We ran r2SCAN meta-GGA on Cd1 Dy4 Rh1 (#216) and found that its principal EFG component Vzz at the Rh site is 11.5 ×10²¹ V/m², its rhodium electric field gradient (EFG) asymmetry parameter is 0.00, its principal EFG component Vzz at the Cd site is 1.82 ×10²¹ V/m² and its cadmium electric field gradient (EFG) asymmetry parameter is 0.00.

We ran r2SCAN meta-GGA on Hg2 O4 Pb1 (#12) and found that its energy above hull (E_hull) is 27 meV/atom, its cohesive energy Ec is 2.78 eV per atom, its ρ_calc is 10.18 g/cm³ and its spin-orbit-corrected formation energy per atom is -0.586 eV per atom.

We ran r2SCAN meta-GGA on Ge1 Ni2 Si1 Y1 (#107) and found that its average volume of yttrium atoms by Bader partitioning is 14.7 Å^3, its average volume of nickel atoms by Bader partitioning is 14.0 Å^3, its average volume of germanium atoms by Bader partitioning is 18.3 Å^3 and its average volume of silicon atoms by Bader partitioning is 15.6 Å^3.

When F4 Mn1 Sn1 (#15) is calculated with r2SCAN+U, the energy above hull (E_hull) is 94 meV/atom, the ρ_calc is 4.71 g/cm³ and the spin-orbit-corrected formation energy per atom is -2.585 eV per atom.